Calculated properties

| Compound | Method | Remark | Log10 of the forward rate constant in s⁻¹ (200 °C) | Log10 of the forward rate constant in s⁻¹ (300 °C) | Log10 of the forward rate constant in s⁻¹ (400 °C) | Log10 of the backward rate constant in s⁻¹ (300 °C, per site at unit coverages) |
|---|---|---|---|---|---|---|
| carbon-depositing step COH* → OH* + C* on the (0001) face of ruthenium | harmonic transition-state theory on optB88-vdW//rev-vdW-DF2 | the same calculation in rev-vdW-DF2 missed its lab check on barriers | 0.6 | 2.7 | 4.1 | 0.7 |